vdW-DF2 run on Sc6NiRu2Ir3 in C2/m finished: calculated bandgap = 0.00 eV